orthorhombic KGe3P3 (Pmc21, No. 26), -1.2% (001) biaxial strain; HSE03; computed VBM–CBM gap: 1.4 eV
trigonal GeHf3O8 (P3, No. 143); PBE; computed minimum vertical band gap: 4.524 eV
cubic Mg4N (Pm-3m, No. 221); PBE; V/N: 17 Å3/atom
orthorhombic HfWSiPd (Pmmm, No. 47), under 2.5 GPa; PBE; V/N: 16 Å3/atom
AlB2N3 (Cmc21); PBE; V/N: 7 Å3/atom
tetragonal Ta2Si3C5 (I-4m2, No. 119), +1.6% (001) biaxial strain; PET-OMAD-S (machine-learned potential); V/N: 12 Å3/atom
monoclinic Li5HfP3 (C2/c, No. 15), -2.4% (001) biaxial strain; CHGNet 0.3.0+D3(BJ) (machine-learned potential); V/N: 16 Å3/atom
trigonal ordered Mg0.25Cd0.5Zn0.25Te (P3m1, No. 156); PBEsol; bulk modulus B0: 41 GPa
trigonal Zn6SeS2Te3 (P31m, No. 157), +0.8% (0001) biaxial strain; HSE06@PBE; computed minimum vertical band gap: 1.191 eV
trigonal FeNiTe2 (P-3m1, No. 164), -3.6% (11-20) biaxial strain; PBE; V/N: 18 Å3/atom
tetragonal Li2SrSnS4 (I-42m, No. 121), under 2 GPa; optB88-vdW; hole effective mass (harmonic mean over directions): 0.799 m₀
orthorhombic Bi2TiAlO6 (Amm2, No. 38); PBE; magnetization M: 0.0 Bohr magnetons per atom